Computed values

Y2Pd3ZnSi4 [P-4m2], -2% (001) biaxial strain by r²SCAN+D3(BJ) → density of states within about 0.2 eV of the Fermi energy 0.281 states/eV per atom, average in-plane stress (tensile positive) -1.424 GPa
NiWSb2 [P6_3/mmc] by BEEF-vdW → density of states within about 0.2 eV of the Fermi energy 0.454 states/eV per atom
FePt2Ag [P4/mmm] by r2SCAN → density of states within about 0.2 eV of the Fermi energy 0.554 states/eV per atom, ⟨vF⟩ 5.736 10⁵ m/s, spin polarisation in the vicinity of the Fermi level -49.81 %, largest local spin magnetic moment μ_spin 3.454 Bohr magnetons
HfZr2CoNi2Al3 [Amm2], +2% biaxial strain in (001), no Poisson relaxation by PBEsol → density of states within about 0.2 eV of the Fermi energy 0.724 states/eV per atom, E_strain 12.51 meV/atom, average in-plane stress (tensile positive) 6.214 GPa
B2 TiRu [Pm-3m], -0.75% axial strain in the [111] direction by SCAN → density of states within about 0.2 eV of the Fermi energy 0.210 states/eV per atom, ⟨vF⟩ 7.694 10⁵ m/s, E_strain 0.928 meV/atom, uniaxial stress σ (positive in tension) -2.009 GPa
CoPd3 [P4/nmm] by HISS → density of states within about 0.2 eV of the Fermi energy 0.580 states/eV per atom, spin polarisation in the vicinity of the Fermi level -72.48 %
Co5AlCu [I4mm], +1.6% biaxial strain in (001), no Poisson relaxation by HSE06 (remark: doubtful: the cells may be in different spin or electronic states, so their differences needn't come from the stated change) → density of states within about 0.2 eV of the Fermi energy 0.228 states/eV per atom, spin polarisation in the vicinity of the Fermi level 7.64 %, largest local spin magnetic moment μ_spin 2.220 Bohr magnetons, E_strain -0.860 meV/atom, average in-plane stress (tensile positive) 0.342 GPa
L12 TiPt3 [Pm-3m], -1% axial strain in the [001] direction by rMS-RPBEl → density of states within about 0.2 eV of the Fermi energy 0.359 states/eV per atom, ⟨vF⟩ 2.898 10⁵ m/s, E_strain 1.052 meV/atom, uniaxial stress σ (positive in tension) -2.346 GPa
AuInSTe [R3m] by TASK → density of states within about 0.2 eV of the Fermi energy 0.207 states/eV per atom
Y2AsSb [P3m1], at p = 3 GPa by r2SCAN → density of states within about 0.2 eV of the Fermi energy 0.142 states/eV per atom
La3Rh2NiSn3 [P-62m] by r2SCAN → density of states within about 0.2 eV of the Fermi energy 0.528 states/eV per atom, G_Hill 41.37 GPa, Young's modulus (Voigt–Reuss–Hill average) 108.5 GPa, elastic stiffness c11 140.7 GPa, elastic stiffness c12 66.71 GPa, elastic stiffness c13 72.69 GPa
MgHf2Pt4Zn [R-3m] by HSE06 → density of states within about 0.2 eV of the Fermi energy 0.394 states/eV per atom
TaW3Ir2 [Cmmm] by LDA → density of states within about 0.2 eV of the Fermi energy 0.469 states/eV per atom
Ir2Si [Fm-3m] by LDA (VWN) → density of states within about 0.2 eV of the Fermi energy 0.843 states/eV per atom, ⟨vF⟩ 6.434 10⁵ m/s
Ga2AlN2P [P3m1], at p = 10 GPa by r²SCAN+rVV10 → density of states within about 0.2 eV of the Fermi energy 0.084 states/eV per atom
TaPt3 [Pm-3m], -1% (110) biaxial strain by WC → density of states within about 0.2 eV of the Fermi energy 1.242 states/eV per atom, ⟨vF⟩ 2.572 10⁵ m/s, E_strain 3.216 meV/atom, average in-plane stress (tensile positive) -3.252 GPa
BaAu2AlGa [Pmm2], +2.4% [010]/[001] shear strain by vdW-DF2 → density of states within about 0.2 eV of the Fermi energy 0.598 states/eV per atom
PtAl [R-3m], with the lattice vectors of PtCu by LDA → density of states within about 0.2 eV of the Fermi energy 0.353 states/eV per atom, ⟨vF⟩ 7.582 10⁵ m/s
HfRu3C [Pm-3m], +1.6% biaxial strain in (110), no Poisson relaxation by OFR2 → density of states within about 0.2 eV of the Fermi energy 0.303 states/eV per atom, E_strain 13.40 meV/atom, average in-plane stress (tensile positive) 10.00 GPa
Ir3Co4 [Immm], at 6 GPa by PBEsol → density of states within about 0.2 eV of the Fermi energy 1.283 states/eV per atom, spin polarisation in the vicinity of the Fermi level -5.67 %, largest local spin magnetic moment μ_spin 1.012 Bohr magnetons
AgCu8 [P-31m] by PBEsol (remark: doubtful: the k-mesh, or the interpolation on it, may be too coarse) → density of states within about 0.2 eV of the Fermi energy 0.265 states/eV per atom
CoAuSn6 [R-3] by HISS → density of states within about 0.2 eV of the Fermi energy 0.380 states/eV per atom
Au3Cu [Pm-3m], +2% (111) biaxial strain by r2SCAN (remark: doubtful) → density of states within about 0.2 eV of the Fermi energy 0.294 states/eV per atom, ⟨vF⟩ 9.415 10⁵ m/s, E_strain 5.498 meV/atom
Sn2Cd3Se2Te3 [R-3m], with the lattice vectors of Sn2Ge3Se2Te3 by r2SCAN → density of states within about 0.2 eV of the Fermi energy 0.164 states/eV per atom
Sc4ZnC2Pb [P-6m2] by r2SCAN → density of states within about 0.2 eV of the Fermi energy 0.635 states/eV per atom, G_Hill 43.86 GPa, Young's modulus (Voigt–Reuss–Hill average) 112.6 GPa, elastic stiffness c11 184.7 GPa, elastic stiffness c12 60.08 GPa, elastic stiffness c13 37.26 GPa
LaRuPb [P4/nmm], with the lattice vectors of LaRuGe by r2SCAN → density of states within about 0.2 eV of the Fermi energy 0.910 states/eV per atom
Tl4IrS4 [C2/m] by TASK → density of states within about 0.2 eV of the Fermi energy 0.399 states/eV per atom
Pd2In3 [P-3m1] by WC+SOC → density of states within about 0.2 eV of the Fermi energy 0.300 states/eV per atom
Pb2SnHg2Se5 [R3m] by PBEsol → density of states within about 0.2 eV of the Fermi energy 0.154 states/eV per atom
La3Pt2CuIn3 [P-62m], +3% shear strain between [0001] and [1-100] by r2SCAN → density of states within about 0.2 eV of the Fermi energy 0.569 states/eV per atom, E_strain 3.118 meV/atom, shear stress component 1.411 GPa
FeCoSi [P3m1], +2% (11-20) biaxial strain by MGGAC → density of states within about 0.2 eV of the Fermi energy 0.293 states/eV per atom, spin polarisation in the vicinity of the Fermi level 52.58 %, largest local spin magnetic moment μ_spin 2.936 Bohr magnetons
Ca2Pd3Ga [R-3m] by PBEsol → density of states within about 0.2 eV of the Fermi energy 0.397 states/eV per atom, G_Hill 39.27 GPa, Young's modulus (Voigt–Reuss–Hill average) 104.0 GPa, elastic stiffness c11 169.2 GPa, elastic stiffness c12 58.83 GPa, elastic stiffness c13 63.55 GPa